## P6222 NbSi2(10-10) on Pnma Na2S5(110)
r2SCAN+rVV10 with HSE06 band edges results
remark: this method failed a lab check: a barrier's change between two metals on one substrate
electron injection barrier: 1.34 eV
hole injection barrier: 1.44 eV

## Pb(111) on MgF2(110) (rutile structure)
r2SCAN+rVV10 results
remark: this method failed a lab check: a work of adhesion's change between two substrates
work of separation W_sep: 0.330 J/m²
Wad (capped at 2γ_metal): 0.332 J/m²
wetting angle θ: 107 °